First-principles data

We ran PBEsol on Si: silicon with 1 B and 2 Sb added, and 2 Si removed, structure 899a02 and found that its energy from the start is -0.32 eV.